First-principles data

WC gives NbTi2Mo (Fm-3m) a DOS within ~0.2 eV of E_F of 1.874 states/eV per atom and a ⟨v_F⟩ of 3.881 10⁵ m/s.
HSE06 predicts that Pt2CdZn (Pmmm) (on the lattice of Pt2AgZn) has a DOS within ~0.2 eV of E_F of 0.208 states/eV per atom and a ⟨v_F⟩ of 11.77 10⁵ m/s.
optB88-vdW gives TiAl3-type Pd₃In (I4/mmm, No. 139) (+0.75% uniaxial deformation along [110]) a DOS within ~0.2 eV of E_F of 0.405 states/eV per atom, a ⟨v_F⟩ of 6.462 10⁵ m/s, a strain energy E_s of 0.301 meV per atom and an axial stress under uniaxial loading (tensile positive) of 0.690 GPa.
AM05 gives TiTaGe (I4/mmm) a DOS within ~0.2 eV of E_F of 0.551 states/eV per atom.
SCAN gives PtPdSi (F-43m) a DOS within ~0.2 eV of E_F of 0.425 states/eV per atom and a ⟨v_F⟩ of 6.703 10⁵ m/s.
PBEsol gives Sn₃Te₂Se (R32, No. 155) a DOS within ~0.2 eV of E_F of 0.369 states/eV per atom.
r2SCAN predicts that YScAu₂Ge₂ (P3m1, No. 156) (ε_biax = -0.8% in the (0001) plane) (remark: doubtful: the average over energy may be far from the value at the Fermi level itself, and can even change the other way) has a DOS within ~0.2 eV of E_F of 0.386 states/eV per atom.
HSEsol predicts that EuPd₂Pt₂Ag (Imm2, No. 44) has a DOS within ~0.2 eV of E_F of 0.473 states/eV per atom, a spin polarisation near the Fermi level of 16.73 % and a maximum local spin moment of 6.873 μB.